Simulation summary

formula; space group; system; theory; remark; result
NH2O⁻ attack on SiH(SiH3)2-H (a cluster representing silicon) with Si–H cleavage in water; -; extra explicit waters: 3, etchant: 1 M, mechanism: associative; B3LYP-D4/C-PCM; this method missed its lab check; rise in G at 25 °C evaluated between the same two points as the ωB97M-V barrier 80.4 kJ mol⁻¹
gaseous ZrCl4(AsH3); -; name: (arsine)tetrachlorozirconium; ωB97X-D3(BJ); -; ∠(Cl–Zr–Cl)_max 117 degrees
cyclo[C(CH2CH3)CH2CH2CHCHCH] adsorbed on Ru(0001); -; -; rev-vdW-DF2; -; "minimum bond length from adsorbed-species carbon to surface ruthenium 2.15 Å; minimum bond length from adsorbed-species hydrogen to surface ruthenium 1.85 Å; max. C-C bond length (adsorbate) 1.53 Å; d(C–H) in the adsorbate 1.16 Å"
gas-phase dissociative electron attachment e⁻ + Si(SiMe3)Cl2 → SiCl2⁻ + SiMe3; -; -; r2SCAN-D4//ωB97X-D3(BJ); not checked against measurements; thermochemical threshold at 0 K 0.58 eV
[La(C2H3O2)(H2O)8]2+ (solvent: water); -; "tricapped trigonal prismatic, singlet, ligand bound by 1 carboxyl O; ligand, in any protonation state: acetate"; B3LYP-D4/C-PCM with no outer waters; -; "distance from the La center to the coordinated carboxyl oxygen 2.588 Å; r_min(La–O_water) 2.646 Å; maximum La–O distance to coordinated water 2.690 Å"
the gas-phase protolysis SiH3N(CH3)2 + N2H4 → SiH2(N(CH3)2)(NHNH2) + H2; -; -; ωB97X-D3(BJ); -; "entropy change of the reaction at 298 K and 1 bar -40.7 J/(mol K); ΔZPE_rxn -18.7 kJ mol⁻¹"
Sc3TlB; #221; r2SCAN-relaxed structure; r2SCAN+SOC + Boltzmann transport with a constant mean free path; the same calculation in r2SCAN missed its lab check; "apparent carrier concentration from the magnitude of the mean Hall coefficient at 295 K 1.14 ×10²² cm⁻³; Hall mobility per nanometre of carrier mean free path (T = 295 K) 2.76 cm²/Vs"
slab of hexagonal wurtzite Al0.67Sc0.33N(0001) in contact on both sides with the (0001) surface of short-circuited rhenium electrodes; -; 8 cation planes thick, ordered alloy with zigzag chains of the rarer cation, hcp Re strained to fit the film, abrupt single-domain model, planes counted from the interface that the polarization points away from; r2SCAN+rVV10; not checked against measurements; "out-of-plane polar cation–anion displacement in cation layer 7 0.50 Å; out-of-plane polar cation–anion displacement in cation layer 8 0.55 Å"
Cl at the asymmetric 52.2° grain boundary (3 -4 0)/(2 -11 10) (Σ75) in fcc Cu; -; lowest arrangement found, 8.34 solute atoms per nm²; LAK + Landauer transport; "the same calculation in r2SCAN missed its lab check on pure metals' clean boundaries; the solute changed the boundary's structure"; "added area-specific resistance vs. the undoped boundary 1.433 fΩ m²; AR 1.63 fΩ m²; R̄ 65.6 %; G/A (Landauer) 0.4013 ×10¹⁵ S/m²"
amorphous In-Ga-Zn oxide (In:Ga:Zn = 1:1:2); -; "Ga atom (with a share of the trapped electrons; neighbours O at 1.90, 1.93 and 2.06 Å; nearest metal Zn at 2.67 Å; 3.5 Å from the defect) at an O vacancy holding one H (charge -1; as H on metal; the missing O was bonded to 2 Ga and 1 Zn; nearest metals Ga at 1.6 Å, Zn at 2.0 Å, In at 3.0 Å, Zn at 3.2 Å and Zn at 3.4 Å)"; HSE06 ΔSCF on r2SCAN geometries; "not checked against measurements; a learned potential made the glass; it may ionize in a larger cell; metals trap two of the electrons, and in HSE06 such forms are almost never as stable as charge +1; includes a lasting rearrangement of the glass; without the cell's charged background, about 0.2 eV higher per unit of positive charge"; Ga 2p BE shift vs. mean Ga BE of the defect-free film -1.22 eV
a bilayer of WSSe (Se-W-S from the bottom) on MoSSe (Se-Mo-S from the bottom) in AbA BaB stacking; -; sites lettered from the bottom, anions in capitals, strained to a common lattice; r2SCAN+rVV10; not checked against measurements; "zone-center VBM energy with the top-side vacuum level set to zero -5.918 eV; wavefunction weight on layer 1 from the bottom at the valence band edge Ev 14 %; wavefunction weight on layer 2 from the bottom at the valence band edge Ev 86 %; conduction band minimum at K relative to the top vacuum level -5.181 eV; layer-resolved CBM weight (layer 1, numbered bottom to top) 100 %; layer-resolved CBM weight (layer 2, numbered bottom to top) 0.00 %"
reaction PFCl2(g) + e⁻ → PCl2⁻(g) + F(g); -; -; PBE0-D3(BJ)//ωB97X-D3(BJ); not checked against measurements; thermochemical threshold at 0 K 3.35 eV
surface step PF3(ads) → PF2(ads) + F(ads) on CsCl-structured RuSi(110) with mixed Ru/Si termination; -; -; harmonic transition-state theory on RPBE//rev-vdW-DF2; -; "decadic logarithm of the forward rate coefficient in s⁻¹ at 200 °C -0.2; decadic logarithm of the forward rate coefficient in s⁻¹ at 300 °C 2.1; decadic logarithm of the forward rate coefficient in s⁻¹ at 400 °C 3.7; log10 of the backward rate constant in site⁻¹ s⁻¹ at 300 °C and unit coverages 2.2; log10 of the fraction of gas-phase collisions with the surface that lead to reaction at 300 °C -6.7"
clean GaAs(110) surface; -; "surface Ga atom (bonded to 3 As, and to N of the adsorbate; 0.4 Å below the adsorbate-free surface's top heavy atom) beside intact adsorbed pyridine, coverage 0.74 × 10¹⁴ cm⁻²"; r2SCAN+rVV10; -; "interatomic distance between bonded Ga and As atoms 2.45 Å; substrate–adsorbate bond distance d(Ga–N) 2.09 Å"
a-Al2O3 with a surface OH coverage of 7.2 per nm²; -; "reaction O-H* + MoCl5 → O-MoCl4* + HCl at a full inhibitor layer of ethanethiol (bound by EtSH + OH* → C2H5S* + H2O; 4.5 per nm²), 1.11 nm² supercell"; rev-vdW-DF2//r2SCAN+rVV10; "not checked against measurements; one patch of a glass that a learned potential made; the slab has a lower form"; "ΔEr for forming the adsorbed products from the non-interacting reactants -0.55 eV; reaction energy to the fully separated products, referenced to the separated reactants -0.29 eV"
α-cristobalite SiO2(101) with 4.9 single silanols per nm², after adsorbing 1.2 HF per nm²; -; 1.63 nm² cell; rev-vdW-DF2//r2SCAN+rVV10; -; vacuum-level shift ΔE_vac from the unmodified surface, with the slab-interior potential as reference 0.30 eV
5-atom In nucleus on an Al(111) substrate; -; most stable three-dimensional or standing geometry; r2SCAN+rVV10; -; "d_min(In-In) in the cluster 3.14 Å; min. distance to a surface aluminum atom 2.81 Å; sum of the Hirshfeld spin moments of the cluster atoms 0.0 μ_B; metal–support adhesion energy of the whole cluster, with the free cluster held in its adsorbed shape (positive if bound) 6.02 eV"
amorphous Al2O3 between Mo(110) electrodes with 6.2 more O per nm²; -; "O atom (bonded to 3 Al at 1.76 to 2.03 Å; 2.7 Å from the defect's centre; 5.3 Å into the amorphous Al2O3 from the electrode's outer plane) at interstitial O (3.5 Å into the amorphous Al2O3 from the electrode's outer plane) in a stack"; LAK ΔSCF on r2SCAN geometries; "atoms' shifts narrowly missed their lab check; one small model of the interface; the stack has a lower, rebuilt form; includes a wider rearrangement of the stack; the shift's zero is unsure by a few tenths of an eV"; O 1s binding energy minus its average over sites 3 to 5.5 Å from the metal in amorphous Al2O3 without the defect -0.32 eV
beta-Ga2O3; -; Ta_i; r2SCAN with HSE06 band edges; "a lower state may be missing; an unsure finite-size correction"; "ZPL energy for hole capture by the +3 charge state 2.34 eV; Franck–Condon relaxation energy on hole trapping by the +3 charge state 1.32 eV; average phonon energy for hole capture in charge state +3 55 meV; classical activation energy for non-radiative capture of a hole by the defect with charge +3 0.19 eV; free-to-bound emission linewidth at 300 K (hole capture in charge state +3) 0.72 eV"
Si4O5N2 glass; -; reaction Si-N + HF → Si-F + H-N of one molecule with one Si-N bond, scission of one 1.62 Å bond chosen for its low-lying transition state, with 3 N and 1 O around the attacked silicon and 2 Si subtending 142° at the leaving nitrogen; rev-vdW-DF2 on r2SCAN+rVV10 geometries; "the same calculation in r2SCAN+rVV10 missed its lab check on reaction energies; a learned potential made the glass; the attacked bond doesn't fully break"; reaction energy ΔE referenced to the isolated molecule and the bare glass, negative if favorable -1.76 eV
homogeneous gas-phase silylation step CuCl + SiH2Cl2 → Cu(SiHCl2) + HCl; -; -; ωB97X-D3(BJ); -; "length of the newly formed Cu–Si bond in the first product 2.24 Å; Mayer bond order of the new Cu-Si bond in the first product 1.05; first product's Hirshfeld charge on copper 0.28 e; new H–Cl bond length in the second product 1.28 Å; Mayer bond index for the H-Cl bond formed in the second product 0.99"
aqueous cleavage of the Si-C bond of Si(OH)3-C2H5 (a cluster model of a low-k film, as made or after a plasma) by F⁻; -; extra explicit waters: 3, etchant: 1 M, mechanism: associative; PBE0-D3(BJ)/SMD//B3LYP-D4; this method missed its lab check; "Gibbs free energy of activation ΔG‡ at 25 °C for the greatest climb from the reactants or any previously reached minimum 167.7 kJ mol⁻¹; log10 of the per-bond transition state theory rate in s⁻¹ at 25 °C in 1 M etchant -16.6"
*CH3 → *CH2 + *H over Mo(321); -; -; r2SCAN+rVV10//rev-vdW-DF2; the same calculation in rev-vdW-DF2 missed its lab check; activation barrier relative to the adsorbed reactant 0.75 eV
a-In-Zn-O (cation ratio In:Zn = 5:1); -; "O atom (neighbours Zn at 1.90 Å (which has 4 O), Zn at 2.03 Å (4 O), Zn at 2.05 Å (4 O), In at 2.23 Å (6 O); 2.38 Å from the defect) at interstitial H (charge 0; as H on metal; nearest metals Zn at 1.9 Å, Zn at 2.8 Å, Zn at 3.0 Å, In at 3.0 Å and In at 3.1 Å)"; r²SCAN; "a learned potential made the glass; this form is never the stable one in HSE06"; "l = 0 component of the spin population in the atom's PAW augmentation sphere 0.005 electrons; atomic p spin population (PAW sphere) 0.081 electrons"
zinc-blende GeSi; F-43m; interstitial B, ordered model, charge +1, no free-carrier scattering, 1e20 defects/cm³; PBEsol (partly with r2SCAN force constants) + T-matrix and Boltzmann transport; "the same calculation in r2SCAN missed its lab check on dopants that give free carriers; from a small supercell, whose images affect the defect strongly; the real, disordered material conducts heat much less well"; "lattice contribution to the thermal conductivity at 200 K 106 W m-1 K-1; lattice contribution to the thermal conductivity at 400 K 53.3 W m-1 K-1; lattice contribution to the thermal conductivity at 600 K 36.0 W m-1 K-1"
1T-HfS2; P-3m1; interstitial Al; DD-RSH-CAM + a hydrogenic model with r2SCAN's band mass; "a lower state may be missing; this method missed its lab check"; "charge-state transition level (3+/2+) referenced to the VBM 1.83 eV; charge-state transition level (3+/2+) under the CBM 0.22 eV; charge-state transition level (2+/+) referenced to the VBM 1.95 eV; charge-state transition level (2+/+) under the CBM 0.10 eV; charge-state transition level (+/0) referenced to the VBM 2.02 eV; charge-state transition level (+/0) under the CBM 0.02 eV"
zinc-blende AlP; F-43m; interstitial Co; r2SCAN with HSE06 band edges; a lower state may be missing; "ZPL energy for hole capture by the 0 charge state 1.74 eV; Franck–Condon relaxation energy on hole trapping by the 0 charge state 0.32 eV; free-to-bound emission linewidth at 300 K (hole capture in charge state 0) 0.32 eV"
the gas-phase reaction HfI4 + Si(CH3)(OSiH3)3 → Hf(CH3)I3 + SiI(OSiH3)3; -; "second reactant: a molecular model of a methyl; surface modeled: a low-k organosilicate"; PBE0-D3(BJ)//ωB97X-D3(BJ); not checked against measurements; ΔH_rxn at 298 K 103.9 kJ mol⁻¹
(0001) surface of β-Si3N4 with 6.0 NH2 nm⁻² and 6.0 NH nm⁻²; -; etch step (*N)2(*NH)SiF + COF2(g) → (*N)2SiF2 + *NH(COF) (COF2 breaking the Si-N back bond (to *NH)), 1.50 nm² surface cell; transition-state theory on HSE06-D3(BJ)//r2SCAN+rVV10; r2SCAN+rVV10 missed its lab check on barriers; "log10 of the rate per empty site in s⁻¹ for gas-phase reactant at 1 Torr crossing the barrier at 25 °C -41.4; log10 of the rate per empty site in s⁻¹ for gas-phase reactant at 1 Torr crossing the barrier at 250 °C -23.7; log10 of the rate per empty site in s⁻¹ for gas-phase reactant at 1 Torr crossing the barrier at 600 °C -14.2; lg(k/s⁻¹) at 25 °C, reactant already adsorbed -35.2; lg(k/s⁻¹) at 250 °C, reactant already adsorbed -15.7; lg(k/s⁻¹) at 600 °C, reactant already adsorbed -5.4"
H_i near the a-Al2O3/a-InGa3Zn2O8 interface; -; on the a-Al2O3 side, 5.7 Å from interface 2, bonds: 1 O at charge +1, 2 Al at charge -1; HSE06; "one site in one model; this method missed its lab check"; a_iso (1H, atom with the most spin, q = 0) 1406.9 MHz
BN; #216; nearest-neighbor C_B–H_i pair, charge +1, C3v symmetry, atom: the defect's C, with 1 H and 3 N as neighbours; r²SCAN; -; "largest wavenumber from the one-atom partial Hessian (rest of the lattice frozen) 999 cm⁻¹; single-atom vibrational frequency along the axis of intermediate stiffness with all other atoms frozen 997 cm⁻¹; lowest vibrational wavenumber from the single-atom partial Hessian (all other atoms frozen) 772 cm⁻¹"
gas-phase dissociation Ir(hfac)(C2H4)2 → Ir(hfac)(C2H4) + C2H4; -; hfac: hexafluoroacetylacetonato; PBE0-D3(BJ)//ωB97X-D3(BJ); not checked against measurements; bond dissociation energy D_0 2.44 eV